First-principles data

- amorphous InGaZnO4 of low density (4.75 g/cm³), Ga atom (bonded to 4 O; 3.61 Å from the defect) at interstitial H (charge -1; as H on metal; nearest metals Ga at 1.5 Å, Ga at 3.6 Å, Ga at 3.6 Å and Zn at 3.9 Å): HSE06 on r2SCAN geometries (remark: such values missed their lab check; a learned potential made the glass; usually not the lowest form at this charge) ⁷¹Ga quadrupolar coupling constant C_Q 10.2 MHz
- a free-standing (001) film of 6 cation layers cut from antipolar orthorhombic (Pbca) HfO2, indexed on a 10.0 × 5.2 × 5.0 Å cell, with 5 H2O taken up on each face per 52 Å² cell: r2SCAN+rVV10 (remark: not checked against measurements) ECoN in cation layer 1 from the surface (mean of both sides) 6.7, ECoN in cation layer 2 from the surface (mean of both sides) 6.8, ECoN in cation layer 3 from the surface (mean of both sides) 6.9
- CH3O on Ru(0001) precovered with 1.3 ethylbenzene molecules per nm², 1.59 nm² cell, PhEt: ethylbenzene: RPBE//rev-vdW-DF2 (remark: the same calculation in rev-vdW-DF2 missed its lab check on clean surfaces) ΔEf (vs. CH4(g), H2O(g), H2(g)) 1.35 eV
- α-cristobalite SiO2(101) with 4.9 single silanols per nm², band of the antisymmetric C-H stretch of CH3 bonded to Ga (4 modes per cell) at the reacting site after the step O-H* + GaMe3 → O-GaMe2* + CH4, 1.6 nm² cell: GGA-PBEsol (remark: such values missed their lab check in r2SCAN+rVV10; the product may have lower forms) intensity-weighted harmonic frequency ΣI_iω_i/ΣI_i 3054 cm-1
- hexagonal Si3N4 [P6_3/m, hexagonal], β-Si3N4-type structure, in shear on (01-10) along [2-1-10], other stresses relaxed: r²SCAN normal strain εn across the shear plane at γ = 1.4% 0.0 %, normal strain εn across the shear plane at γ = 3.5% 0.0 %, normal strain εn across the shear plane at γ = 7% 0.0 %, normal strain εn across the shear plane at γ = 10.5% 0.1 %, normal strain εn across the shear plane at γ = 14% 0.2 %, normal strain εn across the shear plane at γ = 17.5% 0.2 %
- diamond cubic Si [Fd-3m], Mn on Si's site, net spin 4 μB at charge -1 and 5 μB at charge -2: HISS mass-weighted lattice relaxation ΔQ between the -1 and -2 charge states 1.32 amu^½ Å, peak atomic displacement for the -1/-2 charge-state pair 0.07 Å
- Ta(NMe2)5 adsorbed on bare W(110), coverage 0.88 per nm², intact: r2SCAN+rVV10 (remark: partly dissociated, with a bond stretched by over 18%; at best metastable, as a reacted form is lower in r2SCAN+rVV10) distortion energy of the surface on adsorption 0.61 eV, adsorbate deformation energy 4.50 eV, adsorbate-slab interaction energy, excluding deformation energies -7.69 eV, non-local dispersion part of the adsorption energy -1.73 eV
- bare Mo(110), reaction Hf(NMe2)4 → C8H23HfN4* + H* (by C-H scission; Hf(NMe2)4 = tetrakis(dimethylamido)hafnium) at a full inhibitor layer of acetylacetone (enol) (bound by Hacac → C5H7O2* + ½ H2; 3.3 per nm²), less one molecule per cell,, 1.54 nm² cell, gas at 10 Pa: transition-state theory on r2SCAN+rVV10 (remark: not checked against measurements; from a constrained structure, not a true saddle; with estimated vibrations) Arrhenius activation energy referenced to the adsorbed state at 250 °C 0.62 eV, log10 of the frequency factor for reaction of the adsorbed molecule in s⁻¹ at 250 °C 9.1, decadic logarithm of the rate coefficient in s⁻¹ for reaction out of the adsorbed state at 250 °C 3.1, log10 of the reverse rate constant in s⁻¹ at 250 °C 4.4, log10 γ (γ = reaction probability per collision) at 250 °C -9.1
- hydroxylated hexagonal-phase La2O3 (0001) (OH coverage = 10.0 nm⁻²), reaction O-H* + HfCl4 → O-HfCl3* + HCl (first ligand exchange), 1.20 nm² cell: r2SCAN+rVV10 (remark: other bonds change too) zero-point energy correction to the adsorption energy before reaction 0.06 eV, difference in zero-point energy between the separated products and the separated reactants (products minus reactants) -0.08 eV
- non-crystalline In–Ga–Zn oxide with [In]:[Ga]:[Zn] = 5:1:3, O atom (bonded to 1 In, 1 Ga and 2 Zn; 3.98 Å from the defect) at interstitial H (charge -1; as a hydroxyl; nearest metals Zn at 2.4 Å, Ga at 2.5 Å, In at 2.6 Å, In at 2.7 Å and In at 2.8 Å): LAK on r2SCAN geometries (remark: such values missed their lab check; a learned potential made the glass; metals trap two of the electrons, and in HSE06 such forms are almost never as stable as charge +1) ¹⁷O quadrupole coupling constant (C_Q) 3.05 MHz